Calculated properties

| Compound | Space group | Case | Method | Remark | E_f [eV] |
|---|---|---|---|---|---|
| Hg3MgS3Se | R3m, #160 | neutral Mg-on-Hg antisite (next to 3 S and 1 Se), 32-atom cell, from the pure elements | SevenNet-l3i5 (machine-learned potential) | - | -2.30 |
| TiHfGe2O8 | Imm2, #44 | neutral vacant O site (site 2 of 4), 24-atom cell, from the pure elements | AM05 | doubtful: it includes the strain energy of another functional's geometry | 3.91 |
| In3AgSb2Te2 | P-4m2, #115 | neutral In-on-Te antisite, 32-atom cell, from the pure elements | LDA | doubtful: it includes the strain energy of another functional's geometry | 1.69 |
| Sn4TaTi | I4/mcm, #140 | neutral vacant Ta site, 24-atom cell, from the pure elements | MACE-MPA-0 (machine-learned potential) | - | 0.94 |
| Al2CuNi2Ti | Amm2, #38 | neutral B interstitial, 24-atom cell, from the pure elements | LDA | doubtful: it includes the strain energy of another functional's geometry | 1.02 |
| Ni3La2MgSb4 | P-4m2, #115 | neutral Ni-on-Sb antisite (site 3 of 3), 30-atom cell, from the pure elements | PBEsol | - | 2.01 |
| Pt3IrSr2Ge4 | P-4m2, #115 | neutral Sr interstitial, 30-atom cell, from the pure elements | optPBE-vdW | doubtful: it includes the strain energy of another functional's geometry | 5.06 |
| Al5InAs6 | C2, #5 | neutral As interstitial, 48-atom cell, from the pure elements | TM | doubtful: it includes the strain energy of another functional's geometry | 2.67 |
| Al2Cu2Pt | P3m1, #156 | neutral Cu-on-Al antisite (9-fold site), 30-atom cell, from the pure elements | r2SCAN | - | 1.23 |
| Al3MnV12 | Pmmm, #47 | neutral vacant Al site (site 2 of 2), 32-atom cell, from the pure elements | PBEsol | - | 3.80 |
| Cu3Pd4V | Pmma, #51 | neutral vanadium-on-Pd antisite (site 1 of 2), 32-atom cell, from the pure elements | PBEsol | doubtful: the cells may be in different spin or electronic states, so their differences needn't come from the stated change | 0.75 |
| RbK2LaI6 | R3 | neutral K vacancy (site 2 of 2), 30-atom cell, from the pure elements | r2SCAN | - | 4.69 |
| Ni4TiZr2Sb4 | I-42m, #121 | neutral vacant Zr site, 33-atom cell, from the pure elements | HSE06 | doubtful: it includes the strain energy of another functional's geometry | 4.60 |
| TaSi7C8 | Cm | neutral Si-on-C antisite (site 2 of 8), 32-atom cell, from the pure elements | PET-OMAD-S (machine-learned potential) | - | 4.43 |
| CdMgRb2F6 | P4/mmm, #123 | neutral vacant Cd site, 40-atom cell, from the pure elements | LDA | doubtful: it includes the strain energy of another functional's geometry | 7.82 |
| HfTaAl4 | F-43m | neutral Al-on-Hf antisite, 48-atom cell, from the pure elements | LDA | doubtful: it includes the strain energy of another functional's geometry | 1.74 |